DFT results

We ran SCAN+rVV10 on a neutral phosphorus-on-aluminum antisite defect (site 2 of 3) in Al₃Ga₃PAs₅ in P1, No. 1 (24-atom supercell) and found that its calculated energy gap between occupied and unoccupied states is 0.000 eV.

We ran DD-RSH-CAM on a neutral silver-on-iodine antisite defect in AgBa₂O₆I in R3̄, No. 148 (40-atom supercell) (remark: doubtful: the moment doesn't fit the electron count, so bands are partly filled on this k-mesh) and found that its calculated energy gap between occupied and unoccupied states is 0.000 eV, its total magnetization of the cell is 1 μ_B and its maximum spin magnetic moment on a single atom is 0.227 μ_B.